Within TPSS, ordered MgSe0.125S0.125Te0.75 (space group Pm, No. 6) is found to have an average volume per atom of 31.7 Å3/atom. Within DFT-HSE06, WTaNb (space group Imma, No. 74) is found to have an average volume per atom of 18.0 Å3/atom.